First-principles data

DD-r²SCAN predicts that Pt replacing Al in corundum (alumina) (overall spin moment 1 μB when the defect charge is -4, 0 μB when it is -5) (remark: it has rearranged away from the named sites; one charge is never the lowest (negative U); the same atoms are lower as another defect; an unsure charge correction; one vibration describes it poorly; such values missed their lab check) has a Huang Rhys factor (charge -4, from the geometry of charge -5) of 41, an effective phonon energy (charge -4, along the -4/-5 configuration coordinate) of 43 meV, a Huang Rhys factor (charge -5, from the geometry of charge -4) of 47, an effective phonon energy (charge -5, along the -4/-5 configuration coordinate) of 50 meV and an emission width at 0 K (hole capture at charge -5) of 0.51 eV.

RPBE on rescaled r²SCAN geometries gives He trapped at a vacancy of Rh in orthorhombic rhodium silicide (No. 62) (He adjacent to 6 Si and 4 Rh) (remark: not checked against measurements) a binding energy of interstitial He to the vacancy (positive if they attract, without zero-point energy) of 2.15 eV and a binding energy of interstitial He to the vacancy (positive if they attract, with zero-point energy from r2SCAN) of 2.18 eV.

r²SCAN+rVV10 predicts that a surface Cu atom (bonded to H and 9 Cu; level with the adsorbate-free surface's top heavy atom; one of 2 alike) beside the adsorbed product of the step GeH4 → GeH3* + H* on bare Cu(111) (coverage 1.14 per nm²) (remark: the product may have lower forms) has a bond length Cu-H of 1.72 Å, a shortest bond length Cu-Cu of 2.49 Å and a longest bond length Cu-Cu of 2.55 Å.

PBEsol on HSE06 geometries gives a defect pair of Y replacing Ge and interstitial H in hexagonal germanium dioxide (charge +1, spin 1/2, about C1 symmetry, nucleus: Ge with 4 O at 1.72 to 1.79 Å, 1.79 Å from the atom with the most spin) (remark: a lower, rearranged state exists) a quadrupole coupling eQVzz/h of ⁷³Ge of 16.6 MHz and a net spin on the atom (in its Voronoi cell) of -0.007 electrons.